Calculated properties

* an isolated pair of neutral Tc and Ru atoms, lowest electronic state found, spin-unrestricted: scalar-relativistic CCSD(T) (remark: less sure, as one determinant describes the pair poorly; unlike r2SCAN's) number of unpaired electrons (nα − nβ) at r = 2 Å 1
* dissociation of adsorbed H2O into adsorbed OH and H on the Co/Si-terminated CoSi2(110) surface: r2SCAN+rVV10//rev-vdW-DF2 (remark: the same calculation in rev-vdW-DF2 missed its lab check) activation barrier relative to the adsorbed reactant 0.59 eV, apparent activation energy relative to the gas-phase reactant -0.04 eV
* H/Si(100)-(2×1) (1 H per dimer atom, then H → F at 5.1 nm⁻²), recoil ejection of F from the surface, primary knock-on atom F in the topmost position, 1 F–Si bond to the slab, directed along the normal toward vacuum, 1.18 nm² cell, 0 K: r2SCAN (remark: on a coarse k-mesh that may miss the band edges) theoretical bandgap (Eg) of the slab model before recoil momentum is imparted 1.49 eV
* intermediate in the aqueous cleavage of the Si-H bond of Si(SiH3)3-H (a cluster model of silicon) by NH2O⁻, 3 further explicit waters, etchant at 1 mol/L, associative path; at this point: adduct: ωB97M-V/SMD//B3LYP-D4 bond order (Wiberg) of the Si–H linkage to the departing fragment 0.88, IAO atomic charge at the Si centre 0.32 e, IAO charge q(H) of the leaving atom -0.16 e, WBI of the newly formed Si–O bond 0.35
* second intermediate in the aqueous cleavage of the Si-O bond of SiF3-OB(OH)2 (a cluster model of borosilicate glass) by water (helped by H3PO4), 3 further explicit waters, etchant at 1 mol/L, associative path; at this point: adduct: B3LYP-D4/C-PCM Si(central)–O(leaving) bond length 1.661 angstrom
* an O vacancy near the interface of amorphous Al2O3 on amorphous In3GaZn2O8, 1.1 Å into the amorphous In3GaZn2O8 from interface 1, at a site bonded to 1 Ga + 1 In + 1 Zn: TASK (remark: one site in one model; includes a wider rearrangement of the stack; not converged with the cell's size; a lower structure may be missing; the same calculation in HSE06 missed its lab check) effective U for charge state +1 -0.19 eV
* Al(dmap)(CH3)2 adsorbed on Al/Ni-terminated NiAl(110), dmap: 1-dimethylamino-2-propoxide: optB88-vdW//rev-vdW-DF2 (remark: the same calculation in rev-vdW-DF2 missed its lab check on binding energies) harmonic ΔG_ads at 200 °C, 10 Pa -0.13 eV, harmonic ΔG_ads at 300 °C, 10 Pa 0.16 eV, harmonic ΔG_ads at 400 °C, 10 Pa 0.44 eV
* amorphous InGaZnO4 quenched at 3 K/ps, O atom (bonded to 1 In and 2 Zn; 3.78 Å from the defect) at interstitial H (charge -1; as a hydroxyl; nearest metals Ga at 2.4 Å, In at 2.7 Å, Ga at 2.7 Å, In at 2.9 Å and Ga at 3.2 Å): LAK on r2SCAN geometries (remark: such values missed their lab check; a learned potential made the glass; it may ionize in a larger cell; metals trap two of the electrons, and in HSE06 such forms are almost never as stable as charge +1) oxygen-17 quadrupolar coupling C_Q 4.29 MHz
* amorphous indium gallium zinc oxide (In:Ga:Zn = 1:4:1 in atomic ratio) with interstitial fluorine, site of a twofold-coordinated fluoride anion at charge -1, F–Ga and F–In distances of 1.91 and 2.20 Å respectively, Fermi energy at the conduction band edge, with respect to ½F2: HISS (remark: a learned potential made the glass; not checked against measurements; one site in one model) E^f (q = -1) -3.43 eV
* monoclinic zirconia, As-for-O substitution (As_O), charge 0, spin 1/2, on the O site with 3 Zr at a mean 2.09 Å, about C1 symmetry, nucleus: O with 3 Zr at 2.08 to 2.23 Å, 2.6 Å from the atom with the most spin: r2SCAN on HSE06 geometries (remark: this charge is never the stable one) electric quadrupole interaction constant eQV_zz/h of O-17 -1.16 MHz, spin density integrated over the atom's Voronoi cell 0.047 electrons
* gas-phase cleavage of CuCl(NH3)⁺ into CuCl and NH3 with charge retention on NH3: ωB97M-V//ωB97X-D3(BJ) (remark: not checked against measurements; the double hybrid and the other functionals disagree) dissociation energy (T = 0 K) 2.94 eV
* fluorinated wurtzite ZnO(10-10), with 11.9 F per nm², reaction Zn* + 2 F* + Ga(NMe2)3(g) → Zn vacancy + ZnF(NMe2)(g) + GaF(NMe2)2(g) at a top Zn atom (originally bonded to 4 F and 1 O), 1.34 nm² cell: r2SCAN+rVV10 (remark: this method missed its lab check on which materials etch; the surface is metastable, as it has a lower form) ΔE_rxn per atom removed (overall reaction) 2.59 eV
* the gas-phase reaction YCp3(thf) → YCp3 + THF, thf: tetrahydrofuran: a collision-limit estimate on r2SCAN-D4//PBE0-D3(BJ) (remark: not checked against measurements) maximum possible log10 k∞ at 200 °C, k∞ in s⁻¹ 11.8, maximum possible log10 k∞ at 300 °C, k∞ in s⁻¹ 12.9
* an isolated pair of neutral In atoms, lowest electronic state found, head-on collision, by centre-of-mass energy: scalar-relativistic ωB97M-V (remark: not checked against measurements) r_min at 1 eV 2.177 angstrom, r_min at 3 eV 2.019 angstrom, r_min at 10 eV 1.773 angstrom, r_min at 30 eV 1.517 angstrom, r_min at 100 eV 1.238 angstrom, r_min at 300 eV 0.981 angstrom
* α-cristobalite SiO2(101) slab with single (Q3) silanols at a coverage of 4.9 nm⁻², O atom (in C6H21HfN3O4Ta; bonded to Ta and Hf) of the adsorbed product of the step Ta-O-H* + Hf(NMe2)4 → Ta-O-Hf(NMe2)3* + HNMe2 (earlier: TaCl5 binds at O-H and loses Cl as HCl, then H2O replaces the grafted group's Cl with OH, releasing HCl (four times)), coverage = 0.61/nm2: r2SCAN on r2SCAN+rVV10 geometries (remark: the product may have lower forms) Bader effective charge of oxygen in the ground state -1.18 e, Bader charge on O in the core-hole state, including the charge of the hole -0.70 e, extra electrons in the adsorbate's Bader volumes with the core hole relative to the ground state (overestimate of charge transfer) 0.16
* HfZrO4 (Pc), vacancy of Hf next to a vacancy of O, polar orthorhombic phase, Hf and Zr in alternate (001) planes, charge -2, on the O site with 2 Hf at 2.04 to 2.13 Å and 1 Zr at 2.17 Å, atom: Hf with 6 O at 2.00 to 2.23 Å, 2.3 Å from the defect: PBEsol ΔSCF on r2SCAN geometries (remark: such values missed their lab check, which had only other elements; the frozen core may make Hf's shifts 10 to 20% too large) Hf 4f XPS chemical shift relative to the defect-free host -0.16 eV
* SiH2N(CH3)2* → N(CH3)2* + SiH2* on Co/Si-terminated CoSi(100): r2SCAN+rVV10//rev-vdW-DF2 (remark: the same calculation in rev-vdW-DF2 missed its lab check; the slab's lower magnetic state isn't used; further bonds break past the saddle) activation barrier relative to the adsorbed reactant 1.46 eV
* La3HfSb5 (P6_3/mcm), crystal structure from r2SCAN: LAK + Boltzmann transport with a constant mean free path (remark: not checked against measurements; without dispersion, so weakly bound layers or chains may lie too far apart) transverse orbital magnetoresistance Δρ/ρ at Bλ = 100 T nm (averaged over three axes) 2.0 %, transverse orbital magnetoresistance Δρ/ρ at Bλ = 1000 T nm (averaged over three axes) 34 %, orbital contribution to the longitudinal magnetoresistance at Bλ = 100 T nm, averaged over x, y and z 1.4 %, orbital contribution to the longitudinal magnetoresistance at Bλ = 1000 T nm, averaged over x, y and z 15 %
* a free-standing (-101) film of 8 cation layers cut from monoclinic (P21/c) HfO2, with 3 × (O replaced by NH) on each face per 35 Å² cell: one-shot HSE06 on r2SCAN+rVV10 orbitals and geometries (remark: this method missed its lab check; sensitive to the arrangement of H; the k-mesh can miss a band edge) IE from the bulk valence band edge (two-face mean) 6.17 eV
* bare Ge(100), with buckled dimers (p(2×2)), band of the Hf-Cl stretch of Cl bonded to Hf (2 modes per cell) at the reacting site after the step HfCl4 → HfCl3* + Cl*, 1.3 nm² cell: r2SCAN+rVV10 (remark: the product may have lower forms) average length of the bonds undergoing the stretching vibration 2.296 angstrom, bond-projected interatomic force constant in Cartesian coordinates 15.7 eV/Å²
* reaction HF + SiH3(GeH3) → GeH2F(SiH3) + H2 in aqueous solution, undissociated species, c = 1 mol/L, pure H2O as implicit solvent only: ωB97M-V/C-PCM//B3LYP-D4 (remark: checked against only a few measurements) Gibbs free energy of reaction at 25 °C -25.4 kJ/mol
* La-doped wurtzite Al0.67Sc0.33N with La on 16.7% of cation sites, (0001) layer biaxially strained by +1%, one Al24Sc16La8N48 quasirandom cell, no configurational averaging: r2SCAN+rVV10 (remark: not checked against measurements) piezoelectrically stiffened longitudinal sound velocity along the c axis 7.32 km/s
* calcium–palladium neutral-atom pair in isolation, lowest state found, impact parameter b = 0, vs. Ecm: scalar-relativistic Hartree-Fock (remark: not checked against measurements) r_min at 3 eV 1.810 angstrom, r_min at 10 eV 1.555 angstrom, r_min at 30 eV 1.312 angstrom, r_min at 100 eV 1.037 angstrom, r_min at 300 eV 0.809 angstrom, r_min at 1000 eV 0.588 angstrom
* ligand redistribution Ga(C2H5)3(g) + Si2H6(g) → GaH(C2H5)2(g) + CH3CH2SiH2SiH3(g): PW6B95-D3(BJ)//ωB97X-D3(BJ) (remark: not checked against measurements) ΔH‡ (298 K, singlet path, vs. separated reactants) 89.1 kJ/mol